Simulation summary

MgAl2S4 on MoSe2
functional: HSE06 with r2SCAN's spin-orbit shift
computed energy gap of MoSe2: 1.79 eV
computed energy gap of MgAl2S4: 3.02 eV

WSi2N4 on In2Se3-oct
functional: HSE06 with r2SCAN's spin-orbit shift
computed energy gap of In2Se3-oct: 1.50 eV
computed energy gap of WSi2N4: 2.73 eV

PtS2 on SnSe2
functional: HSE06 with r2SCAN's spin-orbit shift
computed energy gap of SnSe2: 1.45 eV
computed energy gap of PtS2: 2.62 eV

PtTeS/Mo0.75W0.25Te2 van der Waals heterostructure
functional: HSE06 with r2SCAN's spin-orbit shift
remark: unreliable, as it has next to no gap
computed energy gap of Mo0.75W0.25Te2: 1.33 eV
computed energy gap of PtTeS: 1.23 eV

MoTeSe on GaTe
functional: HSE06 with r2SCAN's spin-orbit shift
computed energy gap of GaTe: 2.11 eV
computed energy gap of MoTeSe: 1.59 eV

PtSSe/WSi2N4 van der Waals heterostructure
functional: HSE06 with r2SCAN's spin-orbit shift
computed energy gap of WSi2N4: 2.73 eV
computed energy gap of PtSSe: 2.11 eV

ZrSeS/WSe2 van der Waals heterostructure
functional: HSE06 with r2SCAN's spin-orbit shift
computed energy gap of WSe2: 1.72 eV
computed energy gap of ZrSeS: 1.38 eV

CaI2 on Cu2WS4
functional: HSE06 with r2SCAN's spin-orbit shift
computed energy gap of Cu2WS4: 2.48 eV
computed energy gap of CaI2: 4.65 eV

LaOI/WTeS van der Waals heterostructure
functional: HSE06 with r2SCAN's spin-orbit shift
computed energy gap of WTeS: 1.65 eV
computed energy gap of LaOI: 4.50 eV

phosphorene/Mo0.5W0.5S2 van der Waals heterostructure
functional: HSE06 with r2SCAN's spin-orbit shift
computed energy gap of Mo0.5W0.5S2: 2.05 eV
computed energy gap of phosphorene: 1.55 eV

YOBr/BiClTe van der Waals heterostructure
functional: HSE06 with r2SCAN's spin-orbit shift
computed energy gap of BiClTe: 1.54 eV
computed energy gap of YOBr: 5.89 eV

MgI2/SnS2 van der Waals heterostructure
functional: HSE06 with r2SCAN's spin-orbit shift
computed energy gap of SnS2: 2.46 eV
computed energy gap of MgI2: 4.25 eV